Computed values

According to GGA-PBEsol, the (11-20) face of rhombohedral NaNbO3 in R3c, #161 (8.2 Å thick) has a mean nearest-neighbor separation of 1.946 Å, a height difference between the highest and lowest nuclei in the film of 8.858 Å and a shortest interatomic contact of 1.736 Å.

At the GFN1-xTB (tight binding) level, a neutral molybdenum-site vacancy (VMo) (site 4 of 4) in Mo4S6TeSe in Cm, #8 (24-site supercell) (remark: doubtful: it relaxed to a cell whose proportions differ from the given one's by over 8%) shows a computed ε(lowest unoccupied) − ε(highest occupied) of 0.112 eV.

According to GGA-PBE, a carbon substitutional on nitrogen (CN) (next to 1 Al and 5 Ga) in Ga3AlN4 in Cmmm, #65 (12.5% C substitution) has a unit-cell edge length a of 6.009 Å, a length of lattice vector b of 8.502 Å, a c of 3.001 Å, a ⟨d_NN⟩ (dopant site, 6-fold coordination) of 2.118 Å and a relative change in mean atomic volume of 1.639 %.

At the MACE-MPA-0+D3(BJ) (machine-learned potential) level, SnS2 in Pbcn shows a volume of 22 Å³/atom.

According to GGA-PBE, a film with its surfaces parallel to the (101) planes of CuO (thickness of about 8 Å, with substitution of the outermost O by S) has a mean nearest-neighbor separation of 1.964 Å, a thickness d from the bottommost to the topmost atom of 7.587 Å and a nearest-neighbor distance between a substituted site and the rest of the film of 2.139 Å.

According to revPBE, a carbon substitutional on nitrogen (CN) (next to 6 Ti) in HfZr2Ti2N5 in R-3m, #166 (6.67% C substitution) has a D(E) averaged from about 0.4 eV below to about 0.4 eV above E_F of 0.339 states/eV per atom.

According to GGA-PBE, the (11-20) face of PdPtF6 in R-3, #148 (10.5 Å thick) has a mean nearest-neighbor separation of 1.959 Å, a height difference between the highest and lowest nuclei in the film of 10.24 Å and a shortest interatomic contact of 1.869 Å.

According to r²SCAN, the (110) face of Nb2Cr2CN in P4mm, #99 (8.6 Å thick) (remark: doubtful) has a work function φ of 4.1 eV.